{"compound": "amorphous Ni60Nb40 with one Nb atom replaced by Ta", "system": "unweighted average over sites", "method": "RPBE on r2SCAN geometries", "remark": "not checked against measurements; a learned potential made the glass; only 2 sites gave a value; sites were chosen for an easy hop of the host's atom", "vacancy binding energy, Eb, with a neighbouring Nb vacancy (positive if attractive) [eV]": 0.00, "vacancy exchange barrier with a neighboring Nb vacancy [eV]": 0.95}